Within GGA-PBE, Mn2Co3Ge (P63/mmc) is found to have a volume of 12.2 Å³/atom. Within r²SCAN+U, Li5Cr3O8 (F222) is found to have a volume of 8.4 Å³/atom. tetragonal RhTl2 (I4/mcm, tetragonal) was studied in r2SCAN meta-GGA, where its bulk modulus equals 74 GPa. Within r2SCAN meta-GGA, tetragonal SrLa2Al2O7 (I4mm, tetragonal) is found to have a density of 6.17 g/cm³ and a cohesive energy of 6.57 eV/atom.